Calculated properties

## CdHgTeSe [R3m, No. 160]
r²SCAN+rVV10 results
mean on-site interatomic force constant (IFC) for Hg: 73 N/m
mean on-site interatomic force constant (IFC) for Cd: 72 N/m
mean on-site interatomic force constant (IFC) for Te: 111 N/m
mean on-site interatomic force constant (IFC) for Se: 100 N/m

## Nb₂CP [P6₃/mmc, No. 194]
DFT (r2SCAN) results
r.m.s. amplitude of thermal vibration of Nb along the c-axis at T = 298 K: 0.050 Å
rms displacement of Nb perpendicular to c at 298 K: 0.054 Å
r.m.s. amplitude of thermal vibration of C along the c-axis at T = 298 K: 0.065 Å
rms displacement of C perpendicular to c at 298 K: 0.061 Å
r.m.s. amplitude of thermal vibration of P along the c-axis at T = 298 K: 0.054 Å
rms displacement of P perpendicular to c at 298 K: 0.059 Å

## hexagonal perovskite rubidium magnesium hydride, at 300 kelvin
DFT (r2SCAN) results
frequency at 50% cumulative lattice thermal conductivity for 100 nm grains: 57 cm⁻¹
frequency at 90% cumulative lattice thermal conductivity for 100 nm grains: 199 cm⁻¹

## Nb₂Ba₆O₁₁ [P1, No. 1]
DFT (r2SCAN) results
remark: signs depend on the cell's orientation
clamped-ion electro-optic coefficient r22: 0.18 pm/V
clamped-ion electro-optic coefficient r21: 0.10 pm/V
clamped-ion electro-optic coefficient r32: -0.17 pm/V
clamped-ion electro-optic coefficient r52: 0.01 pm/V
clamped-ion electro-optic coefficient r61: 0.06 pm/V
clamped-ion electro-optic coefficient r13: -0.03 pm/V

## trigonal lanthanum trifluoride, hole-type charge carriers
HSE06+SOC results
maximum PF/τ at 300 K: 8.2 ×10¹⁰ W/(m K² s)
maximum PF/τ at 600 K: 20 ×10¹⁰ W/(m K² s)
maximum PF/τ at 900 K: 22 ×10¹⁰ W/(m K² s)

## Rh₂MgBa₃O₉ [P6₃/mmc, No. 194]
DFT (r2SCAN) results
mean on-site interatomic force constant (IFC) for Ba: 84 N/m
mean on-site interatomic force constant (IFC) for Mg: 136 N/m
mean on-site interatomic force constant (IFC) for Rh: 565 N/m
mean on-site interatomic force constant (IFC) for O: 162 N/m

## MAX-phase niobium gallium carbide, at 600 kelvin
DFT (r2SCAN) results
cubic-to-harmonic force ratio in percent at classical thermal displacements: 18
percentage contribution of four-phonon processes to the scattering of heat-carrying phonons: 9
tunnelling contribution as a percentage of thermal conductivity: 2

## InMg₂BiO₆ [R3, No. 146]
DFT (r2SCAN) results
remark: signs depend on the cell's orientation
clamped-ion electro-optic coefficient r13: -0.24 pm/V
clamped-ion electro-optic coefficient r11: -1.37 pm/V
clamped-ion electro-optic coefficient r33: -2.81 pm/V
clamped-ion electro-optic coefficient r22: 1.02 pm/V
clamped-ion electro-optic coefficient r41: 0.00 pm/V
clamped-ion electro-optic coefficient r51: -0.24 pm/V